First-principles data

## SmMnGa (space group P4/nmm)
MACE-MPA-0 (machine-learned potential) results
elastic modulus C44: 25.24 GPa
polycrystalline Poisson's ratio ν (Hill average): 0.290
longitudinal wave speed c_L in a polycrystal: 3.380 km/s
aggregate shear-wave velocity V_S: 1.839 km/s
Debye temperature from elastic constants: 220.5 K

## Zr3TaGa2C2 (space group P-3m1)
PET-OMat-S (machine-learned potential) results
elastic modulus C44: 87.33 GPa
polycrystalline Poisson's ratio ν (Hill average): 0.238
longitudinal wave speed c_L in a polycrystal: 5.576 km/s
aggregate shear-wave velocity V_S: 3.270 km/s
Debye temperature from elastic constants: 425.1 K

## TaFe4Hg (space group #216), at the lattice parameters of TaFe4Zn
GGA-PBEsol results
elastic modulus C44: 133.3 GPa
maximum local spin moment: 1.577 μB
polycrystalline Poisson's ratio ν (Hill average): 0.311
longitudinal wave speed c_L in a polycrystal: 5.718 km/s
aggregate shear-wave velocity V_S: 2.995 km/s
Debye temperature from elastic constants: 434.6 K

## Ti3PbO (space group #221)
GGA-PBEsol results
elastic modulus C44: 40.58 GPa
maximum local spin moment: 0.436 μB
polycrystalline Poisson's ratio ν (Hill average): 0.396
longitudinal wave speed c_L in a polycrystal: 4.789 km/s
aggregate shear-wave velocity V_S: 1.986 km/s
Debye temperature from elastic constants: 272.9 K

## BaHfN2O8 (space group P-3)
MACE-MPA-0 (machine-learned potential) results
elastic modulus C44: 29.13 GPa
polycrystalline Poisson's ratio ν (Hill average): 0.222
longitudinal wave speed c_L in a polycrystal: 4.441 km/s
aggregate shear-wave velocity V_S: 2.655 km/s
Debye temperature from elastic constants: 372.6 K

## MgAgPt3Si (space group #160)
PET-OMAD-S (machine-learned potential) results
elastic modulus C44: 55.23 GPa
polycrystalline Poisson's ratio ν (Hill average): 0.321
longitudinal wave speed c_L in a polycrystal: 4.488 km/s
aggregate shear-wave velocity V_S: 2.307 km/s
Debye temperature from elastic constants: 306.7 K

## TiCo4Pt (space group #216)
r²SCAN results
remark: doubtful
elastic modulus C44: 83.60 GPa
maximum local spin moment: 1.887 μB
polycrystalline Poisson's ratio ν (Hill average): 0.330
longitudinal wave speed c_L in a polycrystal: 5.411 km/s
aggregate shear-wave velocity V_S: 2.724 km/s
Debye temperature from elastic constants: 393.6 K

## Pt2AgCu3 (space group #123)
PET-OMat-S (machine-learned potential) results
elastic modulus C44: 79.26 GPa
polycrystalline Poisson's ratio ν (Hill average): 0.348
longitudinal wave speed c_L in a polycrystal: 4.079 km/s
aggregate shear-wave velocity V_S: 1.970 km/s
Debye temperature from elastic constants: 272.9 K